Within LDA, SnPb$_{3}$SeTe$_{2}$S [Pmm2] ((001) biaxial strain, ε = +0.8%) (remark: doubtful: the gap is so narrow that the bands may be crossed or inverted) is found to have a theoretical minimum direct band gap of 0.063 eV.

Within r2SCAN+SOC, Al$_{2}$Zr [P6$_{2}$22] is found to have a formation energy of -0.15 eV/atom. In experiments on Al2Zr (P63/mmc), the formation enthalpy is -40.8 kcal/mol (298 K).